Within MACE-MPA-0 (machine-learned potential), Sn3CO8 in No. 156 is found to have a wavenumber of the lowest-lying optical phonon at the Brillouin zone centre (negative if imaginary) of -184.8 cm-1. Cd5ZnS6 in No. 156 (-1% biaxial strain in the (0001) plane) was studied in PBEsol (remark: doubtful), where its mean high-frequency relative permittivity equals 6.265 and its long-wavelength index of refraction (isotropic average) equals 2.503. Within PBE, LaLi2In in No. 225 (at 2 GPa) is found to have a calculated electronic band gap of 0.0 eV. Within rev-vdW-DF2, α-GeSe in Pnma is found to have a ΔE relative to the B1 phase of -2.64 meV/atom. CdSnSb2 in P3m1 (+1% uniaxial strain along [0001]) was studied in PBEsol, where its average transverse strain equals -0.262 %. Within PBEsol, V2SiN2S2 in No. 187 is found to have an average volume per atom of 11 Å3/atom. Cd2SbBr in No. 156 was studied in PBEsol, where its average volume per atom equals 34 Å3/atom. Within PET-MAD-S 1.6 (machine-learned potential), Ba2TiSnO6 in No. 123 (+2.4% biaxial strain in the (001) plane) is found to have a strain energy of 14.91 meV/atom and a ⟨σ_∥⟩ (tension positive) of 7.061 GPa. Within PBE, LaCeCu2Sn2 in No. 164 (+3% biaxial strain in the (11-20) plane) is found to have a density of states N(E) averaged over approximately E_F ± 0.2 eV of 1.651 states/eV per atom, a spin polarization near the Fermi level of 81.43 %, a largest single-site spin moment (m_max) of 0.707 μ_B, a strain energy of 15.41 meV/atom and a ⟨σ_∥⟩ (tension positive) of 3.170 GPa. TaP (tantalum phosphide) in No. 187 was studied in PBE, where its density of states N(E) averaged over approximately E_F ± 0.2 eV equals 0.152 states/eV per atom and its avg. Fermi velocity v_F equals 4.091 10⁵ m/s. Within LDA, SnPt2Se6 in No. 164 (remark: doubtful: it includes the strain energy of another functional's geometry) is found to have a formation enthalpy of -0.4 eV atom⁻¹. Within PBE+D3(BJ), WMo2ReS8 in No. 187 (-1.2% biaxial strain in the (0001) plane) is found to have a lattice constant a of 3.109 Å, a c-axis length of 24.17 Å, a density of 6.717 g/cm³, an average nearest-neighbor distance ⟨d_NN⟩ of 2.396 Å, a minimum first-shell coordination distance d_min of Mo of 2.392 Å and a largest Mo–ligand distance in the first coordination shell of 2.393 Å. Within PBE, MoNbAl4 in No. 3 (at 2.5 GPa) is found to have a largest Mo–ligand distance in the first coordination shell of 3.116 Å and a change in cell volume of -1.847 %. monoclinic sodium carbonate was studied in r2SCAN, where its electron band mass equals 0.61 m₀. Within PBE, PdCuIn4 in No. 97 (remark: without LO-TO splitting) is found to have a highest Γ-point phonon frequency of 191 cm-1. TaTiS2Se2 in No. 156 was studied in AM05, where its density of states N(E) averaged over approximately E_F ± 0.4 eV equals 0.544 states/eV per atom.